{"compound": "intermetallic Co8Ga", "space_group": "I4/mmm", "system": "point defect Ne_i", "method": "r²SCAN", "remark": "with the framework broken", "binding energy for single-Ne insertion [eV]": -7.45}
{"compound": "intermetallic Zr7Pt10", "space_group": "Cmce", "system": "point defect Ne_i", "method": "r²SCAN", "binding energy for single-Ne insertion [eV]": -4.39, "volume occupied by a single inserted Ne atom [Å3]": 16.4, "change in total cell magnetisation on addition of one neon atom [Bohr magnetons]": 0.00}